Calculated properties

Gd$_3$SnS (Pm$\bar{3}$m, cubic) was studied in MACE-MPA-0 (machine-learned potential), where its volume equals 28.6 Å^3/atom.